Computed values

formula & symmetry & method & result \\
\hline
triclinic C$_{10}$H$_{12}$N$_{2}$O$_{8}$Te$_{2}$ & P$\bar{1}$ & rVV10 & calculated energy gap 1.8 eV \\
CoCu3Al4 & P4/mmm & optB88-vdW & total magnetic moment per atom 0.0 μB per atom \\
rhombohedral K$_{4}$CdCl$_{6}$ & R$\bar{3}$c & GW (G₀W₀@r2SCAN) & calculated minimum direct band gap 6.970 eV \\
orthorhombic Pb$_{3}$SnS$_{4}$ & Cmmm & r2SCAN meta-GGA & Debye temperature (elastic) 242.6 K \\